Task: estimate the rev-vdW-DF2 result for the (101) Rb2PdBr4Cl2 surface in I4/mmm, tetragonal (11.8 Å thin film) (remark: doubtful: it includes the strain energy of another functional's geometry).
Answer: surface energy 0.17 J/m2

Task: estimate the PBEsol result for the point defect Tl_Sn (next to 4 Si) in Sn3Ge3Si2 in Pmm2, orthorhombic (substitution level 1/12).
Answer: substitution energy 0.80 eV

Task: estimate the rev-vdW-DF2 result for a sheet of SnO2 in P-3m1 (3 layers).
Answer: cleavage energy 0.27 J/m2

Task: estimate the HSE06 result for the point defect Si_Nb^× in NbSi4C5 in R3m, rhombohedral (40-site supercell).
Answer: density of states within about 0.4 eV of the Fermi level 0.117 states/eV per atom

Q: What does PBEsol give for the (10-10) Sr3PdSn3Bi2 surface in P-62m, hexagonal (14.1 Å thin film)?
A: The calculated band gap is 0.00 eV.

Task: estimate the r2SCAN result for the (11-20) CsSnSbBr6 surface in P312, trigonal (7.4 Å thin film).
Answer: ionization potential 6.63 eV

Q: What does r2SCAN+rVV10 give for the (101) Rh4Ni surface in I4/m, tetragonal (9.4 Å thin film)?
A: The surface energy is 3.11 J/m2.

Task: estimate the rev-vdW-DF2 result for the point defect V_W^× in W3Mo3Al2 in R32, rhombohedral (32-site supercell).
Answer: density of states within about 0.4 eV of the Fermi level 0.533 states/eV per atom

Q: What does PBEsol give for the (110) Sc2RuNi surface in P4/mmm, tetragonal (11.2 Å thin film)?
A: The work function is 3.98 eV.

Task: estimate the PET-OMat-S (machine-learned potential) result for CoNiCu3Al5 in P4mm, tetragonal.
Answer: bulk modulus 134 GPa

Task: estimate the LDA result for the point defect Ge_Al in La4AlSn3 in Pmm2, orthorhombic (substitution level 1/4).
Answer: density of states within about 0.4 eV of the Fermi level 0.811 states/eV per atom

Q: What does rVV10 give for the point defect Te_Pt^× (next to 3 Se and 3 Te) in PtSeTe in P-3m1, trigonal (36-site supercell)?
A: The density of states within about 0.4 eV of the Fermi level is 0.384 states/eV per atom.

Q: What does HSE06 give for the point defect S_O in RbYbO2 in R-3m, rhombohedral (substitution level 1/14) (remark: doubtful: it includes the strain energy of another functional's geometry)?
A: The substitution energy is 2.16 eV.

Task: estimate the PBEsol+DMFT result for ScNi5 in P6/mmm, hexagonal.
Answer: largest lasting moment of a d shell in the paramagnet 0.171 μB and largest instantaneous moment of a d shell 1.030 μB

Task: estimate the optPBE-vdW result for the point defect V_Si^× in CaRhSiN in P4/nmm, tetragonal (32-site supercell).
Answer: density of states within about 0.4 eV of the Fermi level 0.233 states/eV per atom

Q: What does GAM give for CsZnTlF4 in Fmm2, orthorhombic?
A: The electron effective mass is 0.60 m_e.

Task: estimate the HSE06 result for In2Ga2S3Se3 in C2, monoclinic.
Answer: calculated widest gap near the Fermi level 0.533 eV and calculated gap between filled and empty levels 0.533 eV

Task: estimate the PET-MAD-S 1.6 (machine-learned potential) result for IrRhSn in Pnma, orthorhombic.
Answer: bulk modulus 191 GPa

Task: estimate the r2SCAN+SOC result for the point defect C_N in Zr3GaN2 in P6_3/mmc, hexagonal (substitution level 1/12).
Answer: density of states within about 0.4 eV of the Fermi level 0.419 states/eV per atom

Q: What does LDA give for Cd2Pb2PAs3 in C2, monoclinic (remark: doubtful: it includes the strain energy of another functional's geometry)?
A: The formation energy is 0.09 eV/atom.

Task: estimate the r2SCAN+rVV10 result for the point defect V_Ti^× (6-fold site) in Ti7Co6 in R-3m, rhombohedral (cobalt-rich, 52 atoms/cell).
Answer: formation energy 2.06 eV

Q: What does HISS give for the (10-10) surface of Sc3Pt2Sn3 in P-62m (12.8 Å film)?
A: The work function is 3.96 eV.

Task: estimate the rev-vdW-DF2 result for the (110) ZrTiPd surface in P4/mmm, tetragonal (9.0 Å thin film).
Answer: density of states within about 0.2 eV of the Fermi level 1.221 states/eV per atom

Q: What does r2SCAN give for MoBiF6 in R-3, rhombohedral?
A: The electron effective mass is 0.83 m_e.